First-principles data

With PET-OMat-S (machine-learned potential), we obtain for Si on the Al site (SiAl) (12-fold site) in monoclinic Pd5Al6 (C2/m) (1/30 substitution) a ΔE_sub of 0.91 eV.
Calculations on As substituting for Si in Fe2Si (P-3m1) (1 in 12) with PBEsol yield a DOS within ~0.4 eV of EF of 0.679 states/eV per atom, a spin polarization near the Fermi level of 20.37 %, a net μ_spin per cell of 24.99 Bohr magnetons and a largest local spin magnetic moment μ_spin of 2.590 Bohr magnetons.
With rVV10, we obtain for Ta on the Ti site (TaTi) (next to 3 S and 3 Se) in triclinic Ti2Pt3S5Se5 (P1) (1/4 substitution) a ΔE_sub of 0.98 eV.
Calculations on a neutral N vacancy (site 2 of 3) in Ga2AlN3 (P-4m2) (48-atom cell, from the pure elements) with PBEsol yield a formation energy E_f of 4.54 eV.
With r2SCAN+SOC, we obtain for tetragonal Y2ScGa9 (P4/mmm) a DOS within ~0.4 eV of EF of 0.351 states/eV per atom.
With LDA (VWN), we obtain for the (010) surface plane of orthorhombic Sc6Zn5Sn (Cmmm) (21.3 Å thick film) (remark: doubtful: it includes the strain energy of another functional's geometry) a specific surface energy of 1.61 J/m².
With MACE-MPA-0 (machine-learned potential), we obtain for a neutral Ga vacancy (VGa) in rhombohedral Sc4NiCu2Ga (R-3m) (vs. pure elements, 32 atoms/cell) a formation energy E_f of 2.03 eV.
Calculations on As on the Ge site (AsGe) (site 1 of 2) in tetragonal ordered Ge0.375Si0.625 (I-42m) (1/24 substitution) with r2SCAN (remark: doubtful) yield a ΔE_sub of 0.49 eV.
With HSE06, we obtain for La2NiCuGe2 (P-6m2) a DOS within ~0.4 eV of EF of 0.433 states/eV per atom.
Calculations on the (001) surface of BaSiTe3 (P-1) (7.9 Å film) with LDA yield an ionisation energy of 5.27 eV.
With r2SCAN+D3(BJ)-ATM, we obtain for the neutral Ga self-interstitial (Ga_i) in monoclinic Ga2Al2P3As (Pm) (vs. pure elements, 32 atoms/cell) (remark: doubtful) a formation energy E_f of 3.68 eV.
Calculations on a neutral Fe antisite on the Co site (FeCo) in tetragonal Ti2FeCoSb2 (I-42d) (periodic cell with 24 atoms) with vdW-DF2 yield a DOS within ~0.4 eV of EF of 0.765 states/eV per atom, a spin polarization near the Fermi level of -48.78 %, a net μ_spin per cell of 4.844 Bohr magnetons and a largest local spin magnetic moment μ_spin of 1.445 Bohr magnetons.
Calculations on Ir on the Nb site (IrNb) in C15 NbCo2 (Fd-3m) (1/8 substitution) with r2SCAN yield a DOS within ~0.4 eV of EF of 1.074 states/eV per atom and a spin polarization near the Fermi level of -16.14 %.
When Cd0.8Zn0.2Te (alloy, F-43m) is measured, the optical gap is 1.57 eV (300 K, transmission cut-on energy, optical transmission). With HSE06, we obtain for the neutral Zn self-interstitial (Zn_i) in tetragonal ordered Cd0.8Zn0.2Te (I-4) (periodic cell with 30 atoms) a computed width of the largest electronic gap close to EF of 1.114 eV and a computed ε(lowest unoccupied) − ε(highest occupied) of 1.114 eV.
Calculations on a neutral Au antisite on the Ti site (AuTi) in cubic Ti2MoAu (Fm-3m) (periodic cell with 32 atoms) with r2SCAN+SOC yield a DOS within ~0.4 eV of EF of 0.746 states/eV per atom.
With r2SCAN, we obtain for orthorhombic Rh3Ga (Pmmn) a lattice parameter along the a axis of 4.396 angstrom, a b-axis length of 5.463 angstrom, a unit-cell parameter c of 4.591 angstrom, a mass density of 11.40 g cm⁻³, a mean nearest-neighbor separation of 2.662 angstrom and a closest atom–atom distance of 2.662 angstrom.
Calculations on the (100) surface plane of tetragonal Cs2MnF2Cl4 (I4/mmm) (10.3 Å thick film) with r2SCAN yield a specific surface energy of 0.13 J/m².
Calculations on the (101) surface of LaCr2P2 (I4/mmm) (7.1 Å film) with rev-vdW-DF2 yield a DOS within ~0.2 eV of EF of 0.798 states/eV per atom, a spin polarization near the Fermi level of -0.66 % and a largest local spin magnetic moment μ_spin of 2.627 Bohr magnetons.
Calculations on triclinic InSn5Ge6Si4 (P1) (two solute atoms far from each other) with r2SCAN yield a minimum distance between the two indium atoms of 5.361 angstrom.
Calculations on cubic RbKNaSb (F-43m) with r2SCAN yield a formation energy per atom of -0.55 eV/atom.
Experiment gives undoped ZnS (phase not stated) a band gap of 3.68 eV (bulk, approximate value). With PBEsol, we obtain for Be on the Zn site (BeZn) (site 5 of 8) in trigonal ZnS (P3m1) (1/24 substitution) a computed width of the largest electronic gap close to EF of 2.196 eV and a computed ε(lowest unoccupied) − ε(highest occupied) of 2.196 eV.
Calculations on Ti on the Sc site (TiSc) in rhombohedral Sc2In2AlN5 (R-3m) (1/8 substitution) with HSE12 yield a computed ε(lowest unoccupied) − ε(highest occupied) of 0.000 eV.
Calculations on the (001) surface plane of orthorhombic TaRhP (Pnma) (14.3 Å thick film) with HISS yield a DOS within ~0.2 eV of EF of 0.517 states/eV per atom.
With PBEsol, we obtain for the (100) surface plane of tetragonal GdScSi (I4/mmm) (4.2 Å thick film) a computed E_gap of 0.00 eV.
Calculations on As on the Sb site (AsSb) (site 2 of 3) in monoclinic Y6Sb5Se (C2/m) (1/15 substitution) with optB88-vdW (remark: doubtful: it includes the strain energy of another functional's geometry) yield a ΔE_sub of -0.72 eV.
With r2SCAN, we obtain for Zr2Nb2C3 (C2/m) a mean atomic volume of 13.8 A^3/atom.
Calculations on the (10-10) surface plane of hexagonal LaPdPb (P-62m) (6.7 Å thick film) with HSE06 yield a DOS within ~0.2 eV of EF of 0.653 states/eV per atom.
Calculations on Cr on the vanadium site (Cr_V) in cubic VMo3 (Fm-3m) (1/8 substitution) with r2SCAN yield a DOS within ~0.4 eV of EF of 0.515 states/eV per atom.
Calculations on V substituting for Mo in 2H-MoTe2 (P63/mmc) (1 in 8) with r2SCAN (remark: doubtful: it includes the strain energy of another functional's geometry) yield a ΔE_sub of 0.03 eV.
With r2SCAN, we obtain for a film, in (001) orientation, of BaNiGe (~8 Å thick, indexed on the ordered crystal's axes) a DOS within ~0.2 eV of EF of 0.769 states/eV per atom.
With OFR2, we obtain for monoclinic UCuO4 (P21/c) a DOS within ~0.4 eV of EF of 0.402 states/eV per atom.
Calculations on the (001) surface plane of tetragonal Ti4O5 (I4/m) (4.1 Å thick film) with PBEsol yield a specific surface energy of 0.96 J/m².